Calculations on CaSiF6 (Fm-3m, #225) with SevenNet-0 (machine-learned potential) yield a lowest optical phonon at the zone centre (negative if imaginary) of 19.08 cm⁻¹. Calculations on Mn2GaC (C2/m) with DFT-r2SCAN yield a mean distance from the Mn site to its 3 nearest neighbours of 1.983 Å.